Compound  Symmetry  Case  Theory  Remark  Result
PtHf$_{2}$Se$_{4}$Te$_{2}$  -  neutral vacant Te site (next to 3 Hf) in a sheet, 27-atom supercell  mTASK  -  calculated widest gap near the Fermi level 0.572 eV; calculated gap between filled and empty levels 0.572 eV
rhombohedral Cu$_{3}$CoPd$_{4}$O$_{8}$  R$\bar{3}$m, #166  -  HSE06  -  magnetic moment 0.38 μB per atom
monoclinic Sn$_{4}$Pt$_{3}$  C2/m, #12  (001) facet, thickness t = 16.2 Å  PBEsol  -  surface energy 0.94 J/m²
monoclinic Zn$_{5}$PdSr$_{2}$  P2$_{1}$/m, #11  Ga replacing Zn (3-fold site), 1 of 20 replaced  HSE06  -  density of states within about 0.4 eV of the Fermi level 0.404 states/eV per atom
Rh3Bi2S2  R-3m  neutral Rh vacancy, 28-atom cell, from the pure elements  HSE06  doubtful: it includes the strain energy of another functional's geometry  formation energy 0.48 eV
trigonal Al$_{3}$InPAs$_{3}$  P3m1, #156  neutral vacant As site (site 2 of 3), 32-atom simulation cell, with respect to the elemental phases  PBEsol  -  formation energy 3.73 eV
monoclinic Al$_{2}$Ga$_{4}$P$_{3}$Sb$_{3}$  Cm, #8  In replacing Al (next to 2 P and 2 Sb), 1 of 6 replaced  vdW-DF-cx  doubtful: it includes the strain energy of another functional's geometry  substitution energy 0.42 eV
SrPtTeO6  P312  (11-20) surface, 10.5 Å film  PBEsol  -  electron affinity 5.26 eV
Pt5AgZn6  Cmmm  -  PET-OMAD-S (machine-learned potential)  -  formation energy -0.49 eV per atom
RhIrW  -  (010)-cut slab, ~9 Å thick, indexed on the ordered crystal's axes, outermost Ir replaced by Ni  PBEsol  -  work function 4.93 eV
lambda-MnO$_{2}$  -  neutral vacant Mn site, supercell size: 24 atoms, chemical potential limit: O-rich  HSE06  not the ground state; doubtful: it includes the strain energy of another functional's geometry  formation energy 6.35 eV
rock-salt ZrC  Fm$\bar{3}$m, #225  Br replacing C, 1 of 16 replaced  PBEsol  -  substitution energy 1.49 eV
orthorhombic AlIn$_{3}$As$_{4}$  Amm2, #38  neutral vacant As site (next to 2 Al and 2 In), 32-atom simulation cell, with respect to the elemental phases  MACE-MPA-0 (machine-learned potential)  -  formation energy 2.56 eV
monoclinic TaZrC$_{2}$  C2/m, #12  -  MACE-MPA-0 (machine-learned potential)  -  formation energy -0.81 eV per atom
orthorhombic GaTa$_{5}$B$_{2}$  Fmmm, #69  neutral Ga antisite on the Ta site (3-fold site), 32-atom supercell  vdW-DF-cx  -  density of states within about 0.4 eV of the Fermi level 0.484 states/eV per atom
monoclinic K$_{3}$Sb$_{2}$  C2/c, #15  (110) facet, thickness t = 6.4 Å  HSE06  -  calculated band gap 0.50 eV
rhombohedral AlCuAg$_{2}$Sc$_{4}$  R$\bar{3}$m, #166  (11$\bar{2}$0) facet, thickness t = 11.8 Å  r2SCAN  -  work function 3.74 eV
TaNbPd  P4/nmm  -  rMS-RPBEl  -  density of states within about 0.4 eV of the Fermi level 0.766 states/eV per atom
monoclinic WCl$_{4}$  C2/m, #12  neutral vacant Cl site (site 2 of 3), 40-atom supercell  MS-B86bl  -  net spin moment of the cell 1 μB; largest spin moment on one atom 0.355 μB
SnCo  -  (10$\bar{1}$0)-cut slab, around 10 Å in thickness  HSE06  -  calculated band gap 0.00 eV
cubic RhCr$_{2}$  Fd$\bar{3}$m, #227  Ni replacing Cr, 1 of 16 replaced  HSE06  -  substitution energy -0.21 eV
MnP-type WP  Pnma, #62  Cd replacing W, 1 of 16 replaced  OFR2  -  density of states within about 0.4 eV of the Fermi level 0.471 states/eV per atom
Ti3CuZn2  P4/mmm  neutral Cu-on-Zn antisite, 24-atom cell  PBEsol  -  density of states within about 0.4 eV of the Fermi level 1.155 states/eV per atom
hexagonal CoSr$_{3}$C$_{3}$N$_{3}$  P6$_{3}$/m, #176  (0001) facet, thickness t = 8.0 Å  N12-SX  -  calculated smallest direct gap 1.013 eV